First-principles data

Crystal; System; Functional; Remark; Intensity-weighted average harmonic wavenumber [cm-1]
amorphous SiO2 with 4.1 OH per nm²; "band of the bend of CH bonded to two C and Hf (the 6th highest in wavenumber of 6 such; 3 modes per cell) at the reacting site after the step O-H* + (O)2Hf(C5H5)(NMe2)* → (O)3Hf(C5H5)* + HNMe2 (earlier: HfCp(NMe2)3 binds at O-H and loses NMe2 as HNMe2, then the grafted group loses NMe2 as HNMe2 to another O-H), 1.5 nm² cell"; DFT-PBEsol; "such values missed their lab check in r2SCAN+rVV10; one small patch, and a learned potential made the glass; the product may have lower forms"; 807